With DD-RSH-CAM, we obtain for germanium substituting for tantalum in orthorhombic Ta3N5 in Cmcm (site 8f (6 × N, mean bond length 2.09 Å)) (remark: this charge state isn't settled) a Ge–N nearest-neighbour bond length for charge +3 of 1.90 angstrom, a magnitude of the Ge displacement from its lattice site for defect charge +3 of 0.29 angstrom, a Ge–N nearest-neighbour bond length for charge +2 of 1.88 angstrom, a magnitude of the Ge displacement from its lattice site for defect charge +2 of 0.30 angstrom, a Ge–N nearest-neighbour bond length for charge -1 of 1.85 angstrom and a magnitude of the Ge displacement from its lattice site for defect charge -1 of 0.13 angstrom. With DD-RSH-CAM, we obtain for germanium substituting for silicon in beta-Si3N4 a Ge–N nearest-neighbour bond length for charge 0 of 1.81 angstrom, a magnitude of the Ge displacement from its lattice site for defect charge 0 of 0.02 angstrom, a Ge–N nearest-neighbour bond length for charge -2 of 1.92 angstrom and a magnitude of the Ge displacement from its lattice site for defect charge -2 of 1.60 angstrom. Calculations on germanium substituting for boron in monoclinic Al7BN8 in Cm (chemically ordered alloy) with HSE06 yield a Ge–N nearest-neighbour bond length for charge +1 of 1.87 angstrom, a magnitude of the Ge displacement from its lattice site for defect charge +1 of 0.05 angstrom, a Ge–N nearest-neighbour bond length for charge -1 of 1.97 angstrom and a magnitude of the Ge displacement from its lattice site for defect charge -1 of 0.12 angstrom. Calculations on germanium substituting for yttrium in monoclinic YAl3N4 in Cm (chemically ordered alloy) with HSE06 yield a Ge–N nearest-neighbour bond length for charge +1 of 1.84 angstrom and a magnitude of the Ge displacement from its lattice site for defect charge +1 of 0.04 angstrom. Calculations on germanium substituting for boron in c-BN with r2SCAN (remark: this charge state isn't settled) yield a Ge–N nearest-neighbour bond length for charge 0 of 1.78 angstrom and a magnitude of the Ge displacement from its lattice site for defect charge 0 of 0.17 angstrom.